First-principles data

CdGaAlSe<sub>4</sub>(121) (I-4); r2SCAN; surface energy: 0.54 J/m2